* Na3Ba3PBi2 in P31m, neutral Na vacancy, 27-atom cell, from the pure elements: r2SCAN+D3(BJ) formation energy 1.48 eV
* tetragonal Zr$_2$PdGe$_2$(100) slab in P4/mbm, no. 127, 9.9 Å thick layer: r²SCAN density of states within about 0.2 eV of the Fermi level 0.652 states/eV per atom
* triclinic Pb$_5$Sn$_2$S$_7$(001) slab in P$\bar{1}$, no. 2, 9.2 Å thick layer: r²SCAN electron affinity 3.87 eV
* Mg2SeTe in I-42d: LDA volume 28.5 Å³ per atom
* tetragonal SrTiN$_2$(100) slab in P4/nmm, no. 129, 17.3 Å thick layer: LDA (remark: doubtful: it includes the strain energy of another functional's geometry) surface energy 1.47 J/m²
* monoclinic K$_2$BaCd$_2$Te$_4$(010) slab in C2/m, no. 12, 9.2 Å thick layer: GGA-PBEsol mean distance to the nearest neighbour 2.947 Å, distance between the film's outermost nuclei 7.675 Å, shortest distance between two atoms 2.626 Å
* orthorhombic silver(III) oxide in Fdd2, no. 43, substitutional indium on the silver site ($\mathrm{In_{Ag}}$), 1-in-12 replacement: PET-OMat-S (machine-learned potential) substitution energy -3.44 eV
* monoclinic Nb$_2$AsP in C2, no. 5, substitutional tantalum on the niobium site ($\mathrm{Ta_{Nb}}$) (site 5 of 5), 1-in-16 replacement: GGA-PBEsol substitution energy 0.20 eV